Simulation summary

crystal	symmetry	system	functional	remark	result	observed
Ge3Ta5	I4/mcm, No. 140	biaxial ε_∥ = +1.5%, (001) plane	DFT-PBE	-	lattice constant a 6.766 Å; c 11.95 Å; crystallographic density D_x 13.63 g cm⁻³; average nearest-neighbor distance ⟨d_NN⟩ 2.670 Å; minimum distance from Ge to its nearest neighbors 2.625 Å; maximum first-shell Ge–neighbour separation r_max 2.989 Å	unstrained Ge3Ta5 (α, tetragonal, I4/mcm): a = 6.6, c = 12.01 Å
Al3As2P	P3m1, No. 156	-	PET-OMat-S (machine-learned potential)	-	bulk modulus B 72 GPa	-
InB5N4P2	Amm2	-	PBE+D3(BJ)	-	E_form 0.01 eV/atom	-
molybdic anhydride	-	atomically thin sheet, biaxial strain ε_∥ = +1.5%	DFT-PBE	-	effective mass of electrons 0.80 mₑ	-
Bh CoPt	P-6m2	at 8 GPa	DFT-PBEsol	-	total magnetic moment per atom 1.10 μB per atom	CoPt (L1_0, P4/mmm) at ambient pressure: saturation moment per atom 0.95 μB (sample only partially ordered, neutron diffraction)
GaInNSb	Pmn21, No. 31	-	DFT-PBEsol	-	volume per atom 19.2 Å3/atom	-
tetranickel nitride	Pm-3m, No. 221	-	PW91	-	volume per atom 10.4 Å3/atom	-
ordered Si0.5Ge0.5	R3m, No. 160	biaxial ε_∥ = +1.6%, (0001) plane	GFN1-xTB (tight binding)	-	min. optical phonon freq. at Γ (imag. as negative) 74.71 1/cm	-
BaTe2	I4/mcm	-	DFT-r2SCAN	-	effective mass of electrons 0.39 mₑ	-
C5Ge3Si6Sn2	P3m1, No. 156	-	DFT-r2SCAN	-	average DOS within approximately ±0.4 eV of the Fermi level 0.152 states/eV per atom	-
Al2GaN3	P3m1, No. 156	P3m1 ordering, 17% unlike pairs	PET-OMat-S (machine-learned potential)	-	volume per atom 11.0 Å3/atom	-
Hf2O6Ti	I4/mmm, No. 139	8 GPa	DFT-PBEsol	-	lattice constant a 3.480 Å; c 14.77 Å; crystallographic density D_x 9.299 g cm⁻³; average nearest-neighbor distance ⟨d_NN⟩ 2.121 Å	-
Cu3Se2Te	P3m1, No. 156	biaxial ε_∥ = +1%, (0001) plane	DFT-PBEsol	doubtful	mean in-plane stress (negative in compression) 1.376 GPa	-
beta-beryllium monoxide	-	biaxial ε_∥ = -2%, (001) plane	DFT-r2SCAN	without LO-TO splitting	maximum zone-center phonon frequency (no LO-TO splitting) 1006 1/cm	unstrained BeO (bromellite, P63mc): highest zone-centre phonon 1097 cm⁻¹ (Raman)
HfZrS4	P4/mmm	-	PET-MAD-S 1.6 (machine-learned potential)	-	volume per atom 20.1 Å3/atom	-
In2GeSiO7	Cm	+3% biaxial strain in the (001) plane, other dimensions held	DFT-r2SCAN	-	average nearest-neighbor distance ⟨d_NN⟩ 1.779 Å; minimum distance from O to its nearest neighbors 1.623 Å; maximum first-shell O–neighbour separation r_max 1.769 Å	-